Calculated properties

V2PdAu2 [C2/m]; r2SCAN; heat of formation: -0.2 eV per atom
NbFeNiAs [No. 63]; r2SCAN+rVV10; heat of formation: -0.4 eV per atom
Sr3Au2O4 [C2/m]; r2SCAN; heat of formation: -2.0 eV per atom
Al₂WO₅ [No. 2]; r2SCAN; heat of formation: -2.8 eV per atom
Ba₃Si(BF₄)₄F₆ [No. 1]; r2SCAN; heat of formation: -3.6 eV per atom
Ti₂NbGa [No. 225]; r2SCAN; heat of formation: -0.3 eV per atom
Ba₄CuN₃ [No. 10]; r2SCAN; heat of formation: -0.5 eV per atom
FePO4 [Pbca]; r2SCAN+U; heat of formation: -2.2 eV per atom; vs experiment: FePO4 (heterosite, Pnma): formation enthalpy = -299.6 kcal/mol